DFT results

[r2SCAN+rVV10] Ba2MgAs2 (Cmc21), (130) surface, ending in Ba over Mg, from the bulk band edges: electron affinity = 1.90 eV
[DFT-HSE06] beta-yttrium fluoride, calcium substituting for yttrium (remark: further charges may be stable): transition level above valence band (0/-1) = 1.03 eV, transition level below conduction band (0/-1) = 9.21 eV
[r2SCAN+rVV10 with HSE06 band edges] C18H18Br2N2 (No. 14), vacancy on the nitrogen sublattice (remark: Its formation energy is below zero at every Fermi level, so either the crystal takes up this defect in bulk, or a competing phase that would limit it isn't listed): unpaired electrons (charge +1) = 0.00, unpaired electrons (charge 0) = 1, unpaired electrons (charge -1) = 0.00
[DFT-r2SCAN] (110)-oriented ordered Hf0.5Ti0.5N surface (No. 123), top layer HfTiN2, then HfTiN2: tensile surface stress averaged over directions = 3.6 N/m
[r2SCAN with HSE06 band edges] w-aluminum nitride, nickel substituting for aluminum, growth conditions giving the lowest defect formation energy: formation energy with Fermi level at valence band top (charge -3) = 16.40 eV
[DFT-HSE06] diamond cubic Si (Fd-3m), Bi on Si's site next to interstitial N: transition level above valence band (+2/+1) = 0.16 eV, transition level below conduction band (+2/+1) = 0.98 eV, transition level above valence band (+1/0) = 0.35 eV, transition level below conduction band (+1/0) = 0.80 eV
[r2SCAN with HSE06 band edges] cubic zinc indium sulfide (No. 227), sulfur on the zinc site (remark: further charges may be stable): transition level above valence band (-1/-2) = 1.95 eV, transition level below conduction band (-1/-2) = 0.41 eV
[DFT-r2SCAN] (010)-oriented Ba8IrPtAu2 surface (No. 10), top layer Ba2Pt, then Ba2Au: work function = 2.30 eV
[r2SCAN+rVV10] Bi(TeO3)I (P21/c), (210) surface, ending in TeO (out of BiTeO2) over half a plane of O, Te, half a plane of I, O, half a plane of O, half a plane of I, half a plane of O, BiO (out of BiTeO2) and Bi, from the bulk band edges: ionization potential = 6.05 eV
[DFT-r2SCAN] (11-21)-oriented PrAuIn surface (No. 189), top layer half a plane of AuIn, then 2 Au: work function = 3.67 eV
[DFT-r2SCAN] (001)-oriented LaAgIn5 surface (No. 123), top layer 2 In, then Ag: work function = 4.24 eV
[r2SCAN+rVV10] Y4IrTe2Se (P2/m), (001) surface, ending in half a plane of Te over 2 Y: work function = 4.61 eV
[r2SCAN with HSE06 band edges] clinopyroxene zinc metasilicate (No. 15), chlorine substituting for oxygen, Wyckoff site 8f, x = 0.12, y = 0.26, z = 0.13: unpaired electrons (charge +1) = 0.00, unpaired electrons (charge 0) = 1, unpaired electrons (charge -1) = 0.00
[DFT-r2SCAN] (110)-oriented antiperovskite Ca3PbO surface (No. 221), top layer half a plane of Ca, then CaPbO: empty surface states below conduction bottom = 0.15 eV, tensile surface stress averaged over directions = 0.2 N/m
[DFT-r2SCAN] BaMoO3(SeO3) (No. 14), (11-1) face, top layer O, then BaOSe and O: tensile surface stress averaged over directions = 0.3 N/m
[DFT-r2SCAN] (11-3)-oriented double perovskite La2NiIrO6 surface, top layer O, then 3 O: work function = 4.51 eV
[DFT-HSE06] Cu2ScInO4 (No. 164), nitrogen substituting for oxygen, crystallographic site 2d, x/a = 1/3, y/b = 2/3, z/c = 0.41 (remark: further charges may be stable): transition level above valence band (0/-1) = 0.43 eV, transition level below conduction band (0/-1) = 1.68 eV
[DFT-r2SCAN] magnesium silicide (No. 225), neutral vacancy on the silicon sublattice, in the silicon-rich limit: unrelaxed formation energy = 2.65 eV, change of net moment = 0.0 μB
[r2SCAN+rVV10 with HSE06 band edges] ordered Mg0.5Zn0.5Se (No. 31), nitrogen substituting for selenium, Wyckoff site 2a, (x, y, z) = (0, 0.87, 0.24), atomic chemical potentials minimizing the defect formation energy (remark: further charges may be stable): formation energy with Fermi level in mid gap = 1.47 eV
[r2SCAN with HSE06 band edges] Mg2NbN3 (No. 15), nitrogen self-interstitial, growth conditions giving the lowest defect formation energy: formation energy with Fermi level in mid gap = 4.18 eV
[r2SCAN with HSE06 band edges] ZnTaO3F (No. 2), tantalum on the zinc site, growth conditions giving the lowest defect formation energy (remark: further charges may be stable): formation energy with Fermi level in mid gap = -0.76 eV
[DFT-r2SCAN] W6Fe7 (R-3m), (0001) surface, ending in 3 Fe over W and, on the other side, ending in W over Fe: mean surface energy = 3.10 J/m², mean tensile surface stress averaged over directions = 1.3 N/m
[DFT-r2SCAN] (101)-oriented LaCoAsN surface (No. 129), top layer La, then Co: work function = 2.12 eV
[DD-RSH-CAM] wolframite-type magnesium molybdate, magnesium self-interstitial (remark: further charges may be stable): transition level above valence band (+2/+1) = 3.59 eV, transition level below conduction band (+2/+1) = 1.46 eV, transition level above valence band (+1/0) = 3.95 eV, transition level below conduction band (+1/0) = 1.10 eV